{"formula": "As2Sb2Br5ClI6", "case": "2D sheet", "xc": "MS2", "remark": "doubtful: it includes the strain energy of another functional's geometry", "ΔE_mix vs. isostructural 2D AsSbCl3I3 and 2D AsSbBr3I3 [meV per atom]": 0.716}
{"formula": "HfSTe", "sg": "P3m1", "case": "sheet, 2 layers", "xc": "PBE+D3(BJ)", "remark": "doubtful", "vacuum work function [eV]": 4.83}
{"formula": "tetragonal zirconium trialuminide", "case": "(100) facet, film 4.0 angstroms in thickness", "xc": "r²SCAN", "DOS within ~0.2 eV of EF [states/eV per atom]": 0.593}
{"formula": "ordered AlP0.4As0.6", "sg": "Cm", "case": "tellurium substitutional on arsenic (Te_As) (site 3 of 3), 1 out of 9", "xc": "GGA-PBE", "substitution energy E_sub [eV]": 1.33}